1. K₂NaBi (101̄0) in No. 194, 4.9 Å film: HSE electron affinity 1.58 eV
2. Ga₂Te₅ in No. 36, sheet, 2 layers: HISS (remark: doubtful) mean electron effective mass 0.24 m_e
3. HgSbTeI in No. 8, Hg-site In (In_Hg), 1 in 6: HSE (remark: doubtful: it includes the strain energy of another functional's geometry) substitution energy 0.54 eV
4. WRh₂ (001) in No. 141, 22.9 Å film: r²SCAN density of states within about 0.2 eV of the Fermi level 0.719 states/eV per atom
5. La6NiSn2 in Fm-3m, (111) surface, 11.7 Å film: HSE work function 2.69 eV
6. Nb4Mn3Fe in Pmmm, neutral Mn vacancy (site 1 of 2), 32-atom cell: r²SCAN mean outward shift of the defect site's first shell of neighbours -0.048 Å, largest shift of a host atom 0.052 Å
7. CaPdNi₃B in No. 191, neutral Pd vacancy (V_Pd), 36-atom cell: GGA-PBEsol density of states within about 0.4 eV of the Fermi level 0.563 states/eV per atom
8. Sc6InGa5 in Immm, neutral Sc vacancy (next to 6 Ga, 2 In and 6 Sc), 24-atom cell, from the pure elements: GGA-PBEsol formation energy 1.11 eV
9. Sc₂RhIn₈ in No. 123, neutral In vacancy (V_In) (site 2 of 3), 33-atom cell: r²SCAN mean outward shift of the defect site's first shell of neighbours -0.068 Å, largest shift of a host atom 0.135 Å
10. Ir₂CuO₆ in No. 136, O-site S (S_O) (site 1 of 2), 1 in 24: r²SCAN density of states within about 0.4 eV of the Fermi level 0.646 states/eV per atom
11. Ag8Sb in I4/mmm: r²SCAN+SOC (remark: doubtful: it includes the strain energy of another functional's geometry) formation energy 0.03 eV/atom
12. Pd₆Ag₅Bi (010) in No. 65, 6.2 Å film: optB88-vdW (remark: doubtful) density of states within about 0.2 eV of the Fermi level 0.271 states/eV per atom
13. pyrite-type IrO₂, O-site P (P_O), 1 in 16: r²SCAN substitution energy 1.82 eV
14. Ca6IrAg5 in Cmmm, (010) surface, 7.6 Å film: r²SCAN surface energy 0.64 J/m2
15. BaSnS₃ (010) in No. 62, 5.9 Å film: HSEsol ionization energy 6.27 eV
16. TaNbVN₃ in No. 156: GGA-PBEsol (remark: doubtful: two programs disagree under PBEsol) extinction coefficient at 589 nm 2.005, extinction coefficient at 193 nm 2.436
17. K₂AuCoO₄ in No. 38: r²SCAN+rVV10 (remark: doubtful: it includes the strain energy of another functional's geometry) formation energy -1.19 eV/atom
18. BaMgAg₂V₂O₈ in No. 147, vanadium-site Sn (Sn_V), 1 in 6: r²SCAN0 calculated widest gap near the Fermi level 2.807 eV, calculated gap between filled and empty levels 2.118 eV, net spin moment of the cell 1 μB, largest spin moment on one atom 0.457 μB
19. L12 TiRh₃: r²SCAN lattice constant a 3.821 Å; vs lab value: a = 3.822 Å (Cu3Au type)
20. Rh2O3 in Pbcn, (100) surface, 14.5 Å film: SCAN+rVV10 (remark: doubtful: it includes the strain energy of another functional's geometry) surface energy 1.88 J/m2
21. AlB2-type YbB₂, B-site C (C_B), 1 in 36: r²SCAN (remark: doubtful) substitution energy 0.24 eV
22. Mn₂FeSn in No. 216: r²SCAN lattice constant a 6.202 Å, density 7.918 g/cm³, mean distance to the nearest neighbour 2.686 Å, shortest distance between two atoms 2.686 Å
23. TaPt₉Cu₂ in No. 123, neutral Pt vacancy (V_Pt) (site 1 of 4), 24-atom cell: r²SCAN+SOC density of states within about 0.4 eV of the Fermi level 0.812 states/eV per atom
24. SrSnF₆ in No. 148, neutral F vacancy (V_F), 32-atom cell: GGA-PBEsol net spin moment of the cell 1 μB